First-principles data

Task: estimate the r²SCANh result for Heusler Ru2TiSn in Fm-3m.
Answer: calculated band gap 0.6 eV